compound & system & method & remark & result \\
\hline
an As vacancy with added N near the interface of Al2O3 on As-terminated In0.5Ga0.5As(001) & 1.1 Å into the In0.5Ga0.5As from interface 1, the upper As-terminated (001) face of In0.5Ga0.5As against Al2O3 & HISS & one site in one model; not checked against measurements & energy required to remove the N atom to a free neutral atom at fixed defect charge 0 5.59 eV; binding energy relative to an isolated N atom (positive if bound) with the Fermi level at the valence band maximum of In0.5Ga0.5As 3.66 eV; binding energy relative to an isolated N atom with the Fermi level at midgap of In0.5Ga0.5As (positive = bound) 4.86 eV; Eb vs. free N atom (EF = Ec of In0.5Ga0.5As, > 0 if bound) 5.28 eV \\
V_O with added N near the a-SiO2/a-InGaZnO4 interface & a-InGaZnO4 side of interface 2, d = 6.3 Å & HISS & one site in one model; an unsure charge correction; a lower structure may be missing; includes a wider rearrangement of the stack; its depth differs with its charge; not checked against measurements & energy required to remove the N atom to a free atom, with the Fermi level at the VBM of amorphous InGaZnO4 9.30 eV; detachment energy of nitrogen as a free atom when the Fermi level lies at midgap of amorphous InGaZnO4 3.97 eV \\
V_O with added N near the a-HfO2/a-SiO2 interface & a-HfO2 side of interface 1, d = 2.7 Å & HISS & one site in one model; includes a wider rearrangement of the stack; a lower structure may be missing; not checked against measurements & detachment energy of nitrogen as a free atom when the Fermi level lies at midgap of amorphous HfO2 3.22 eV \\
V_O with added N near the a-La2O3/a-SiO2 interface & a-La2O3 side of interface 1, d = 0.5 Å & r²SCAN & one site in one model; a nearby site is lower; a lower state of another sort isn't counted; a lower structure may be missing; includes a wider rearrangement of the stack; not checked against measurements & energy required to remove the N atom to a free neutral atom at fixed defect charge +2 5.48 eV; energy required to remove the N atom to a free atom, with the Fermi level at the VBM of amorphous La2O3 5.48 eV \\
an O vacancy with added N near the interface of amorphous SiO2 on β-Ga2O3(-201) & 1.0 Å into the β-Ga2O3 from interface 1 & r²SCAN & one site in one model; the passivant doesn't stay bonded at the defect; includes a wider rearrangement of the stack; not checked against measurements & binding energy (positive if bound) relative to a free N atom (Fermi level at the VBM of β-Ga2O3) 4.95 eV \\
V_O with added N near the a-Al2O3/a-InGaZnO4 interface & a-InGaZnO4 side of interface 2, d = 0.7 Å & r²SCAN & one site in one model; a lower structure may be missing; the passivant doesn't stay bonded at the defect; includes a wider rearrangement of the stack; an unsure charge correction; its depth differs with its charge; not checked against measurements & energy required to remove the N atom to a free atom, with the Fermi level at the VBM of amorphous InGaZnO4 5.19 eV; detachment energy of nitrogen as a free atom when the Fermi level lies at midgap of amorphous InGaZnO4 2.92 eV \\
V_O with added N near the a-HfO2/a-In2O3 interface & a-In2O3 side of interface 1, d = 2.4 Å & r²SCAN & one site in one model; a lower structure may be missing; includes a wider rearrangement of the stack; not checked against measurements & energy required to remove the N atom to a free atom, with the Fermi level at the VBM of amorphous In2O3 4.87 eV; detachment energy of nitrogen as a free atom when the Fermi level lies at midgap of amorphous In2O3 3.19 eV \\